First-principles data

## HfCo3B2 [P6/mmm, No. 191], (11-22) surface plane, NSP calculation
r2SCAN results
surface energy per unit area: 3.19 J m⁻²

## Mg2SeS3 [P21, No. 4], (1 0 0) surface plane
r²SCAN+rVV10 results
surface energy per unit area: 0.59 J m⁻²

## Y4Zr3O12 [P-1, No. 2], (2 0 -1) surface plane
r2SCAN results
surface energy per unit area: 1.19 J m⁻²

## CsZr4N5 [R3m, No. 160], (0001) surface plane
r²SCAN+rVV10 results
surface energy per unit area: 0.28 J m⁻²

## Sr2MgHfO5 [Ima2, No. 46], (0 1 0) surface plane
r2SCAN results
surface energy per unit area: 1.20 J m⁻²

## Tl4SiCS6 [P-1, No. 2], (1 0 -1) surface plane
r²SCAN+rVV10 results
surface energy per unit area: 0.25 J m⁻²

## Re3ON [P-3m1, No. 164], (0001) surface plane
r2SCAN results
surface energy per unit area: 0.04 J m⁻²

## Y2MgHfS6 [P21/c, No. 14], (0 1 0) surface plane
r2SCAN results
surface energy per unit area: 0.79 J m⁻²